Computed values

| Compound | Symmetry | observed | Theory | Bulk modulus [GPa] |
|---|---|---|---|---|
| CuInSnSe4 | I-4 | - | r2SCAN | 33 |
| ordered Hf0.75Zr0.25 | #194 | - | r2SCAN | 107 |
| Pd8InBi2 | Immm | - | r2SCAN | 137 |
| W2Al3Ge | #1 | - | r2SCAN | 181 |
| hedenbergite (CaFeSi2O6) | - | bulk modulus = 117 GPa (hedenbergite, single crystal, 298 K, X-ray diffraction) | r²SCAN+U | 117 |
| Ti3Co5 | Cmmm | - | r2SCAN | 172 |
| UCo2Ga | #11 | - | r2SCAN | 97 |
| Bi2CuO4 | P4/ncc | - | r²SCAN+rVV10 | 67 |
| Ca2Co2GeN | #71 | - | r2SCAN | 87 |
| HfS | Fm-3m | - | r2SCAN | 156 |
| NiV2O4(SeO3)2 | #2 | - | r²SCAN+U | 70 |
| Ba4Zr3O10 | #139 | - | r²SCAN+rVV10 | 143 |
| CuAlSiSe4 | #82 | - | r2SCAN | 46 |
| Li2HfN2 | #164 | - | r2SCAN | 146 |
| Cd2Sn2AsP3 | #5 | - | r²SCAN+rVV10 | 65 |
| LaCO | C2/m | - | r2SCAN | 93 |